DFT results

| Crystal | System | Theory | Remark | Hole trapping cross-section at 300 K, direct multiphonon mechanism, trap charge 0 before capture [cm²] |
|---|---|---|---|---|
| silicon | complex of a fluorine interstitial defect and an oxygen interstitial defect, net spin moment: 0 μB for charge +1, 1 μB for charge 0 | DD-r2SCAN + one-dimensional multiphonon theory with HSE06 coupling | one charge is never the lowest (negative U); such values missed their lab check badly, and real capture can be far faster | 4.4e-18 |